First-principles data

When KLaHf2O6 (Pmm2) is calculated with PBE (remark: doubtful: it includes the strain energy of another functional's geometry), the energy of formation is -3.3 eV per atom. When Sc2GeSiO7 (Cm, No. 8) is calculated with optB88-vdW, the mean electron mass is 2.21 electron masses. We ran vdW-DF-cx on fluorite MgF2 (Fm-3m) and found that its hole mass (harmonic mean over directions) is 2.027 m_e. When GdFe2CoGe2 (P6/mmm, No. 191) is calculated with PBE+U, the lattice constant a is 9.163 Å and the lattice constant c is 3.759 Å. We ran r2SCAN on Sr2HfTiO6 (Amm2, No. 38) (+3% biaxial strain parallel to (001)) (remark: doubtful) and found that its mean electron mass is 2.98 electron masses. When Au2MnSiO4 (Pc) is calculated with r2SCAN, the net moment is 0.6 μB per atom. When Hf9Nb (P-6m2, No. 187) (at p = 10 GPa) is calculated with r2SCAN, the density of states within about 0.2 eV of the Fermi level is 0.828 states/eV per atom. When Co2PtNi9 (P4/mmm, No. 123) is calculated with PBEsol, the density of states within about 0.4 eV of the Fermi level is 1.403 states/eV per atom, the spin polarisation near the Fermi level is -63.28 % and the largest spin moment on one atom is 1.730 μB. When B2 TiCo is calculated with LDA (remark: doubtful), the volume is 12 Å³ per atom. We ran PBE+U on YNiO3 (Pnma) and found that its net moment is 0.2 μB per atom. When osbornite (titanium nitride) (under uniaxial strain of -3.6% in the [111] direction, other dimensions fixed) is calculated with WC, the density of states within about 0.2 eV of the Fermi level is 0.401 states/eV per atom and the mean Fermi velocity is 7.258 10⁵ m/s. When GaBNAs (P-6m2, No. 187) (at p = 1 GPa) is calculated with PBE+D3(BJ), the calculated band gap is 0.6 eV. When HfTi2Nb3C5N (Cm, No. 8) is calculated with PBEsol, the shortest distance from N to its first shell of neighbours is 2.112 Å and the longest distance from N to its first shell of neighbours is 2.275 Å. We ran PBEsol on CuCrS2 (copper chromium disulfide) (R3m, No. 160) (+3% biaxial strain parallel to (0001)) (remark: doubtful) and found that its mean in-plane stress, positive in tension is 4.413 GPa. When Fe5Co (P-3m1) (-0.8% biaxial strain in the (0001) plane) is calculated with r2SCAN, the net moment is 2.5 μB per atom. When BaSrNbPbO6 (Pmmm) is calculated with r2SCAN, the energy of formation is -2.6 eV per atom.